Computed values

RbKMn2F6 in I-42m was studied in HSE06 (remark: not the ground state), where its magnetic moment per atom equals 1.00 μB/atom. Mg5S4Te in I4/m was studied in GGA-PBEsol, where its atomic volume equals 19.1 Å^3/atom. Within r2SCAN+D3(BJ)-ATM, a free-standing 2D crystal of sodium hexachlorozirconate (Na2ZrCl6) in R-3 (4-layer stack) is found to have an energy of cleavage of 0.16 J m-2. Zn2SnGeW2O12 in P-3 was studied in evGW0@r2SCAN, where its computed bandgap energy equals 4.11 eV.